Computed values

At the ensemble Monte Carlo (on r2SCAN's valleys corrected by HSE06) level, chalcopyrite zinc tin diphosphide (bands: hse06, direction: fastest, kelvin: 600, field: 100, length: 50) shows a Monte Carlo electron mobility along the field at 600 K of 970 cm² V⁻¹ s⁻¹.